{"compound": "hafnium cobalt arsenide (HfCoAs)", "space_group": "#62", "system": "neutral interstitial H atom (Hᵢ), 24-atom cell, from the pure elements", "method": "r2SCAN+rVV10", "formation energy [eV]": 0.54}
{"compound": "lithium tantalum oxide (Li₂TaO₃)", "space_group": "#12", "method": "DFT (PBEsol)", "formation energy [eV per atom]": -2.44}
{"compound": "SrCa2Cu9", "space_group": "C2/m", "system": "(100) surface, 12.6 Å film", "method": "r2SCAN+D3(BJ)", "remark": "doubtful: the k-mesh, or the interpolation on it, may be too coarse", "density of states within about 0.2 eV of the Fermi level [states/eV per atom]": 0.361}
{"compound": "lanthanum nickel iridium germanide (La₂Ni₃IrGe₄)", "space_group": "#35", "system": "In substituting for Ge (InGe) (next to 2 Ir and 2 Ni), 1 in 12", "method": "DFT (r2SCAN)", "lattice constant a [Å]": 6.026, "lattice constant b [Å]": 6.036, "lattice constant c [Å]": 9.808, "mean distance from the doped site to its 4 nearest neighbours [Å]": 2.616, "change in volume per atom [%]": 1.285}